Formula	Space group	Theory	Shear modulus [GPa]	Tensile modulus [GPa]
Zr3IrN	Cmcm	r2SCAN	82	214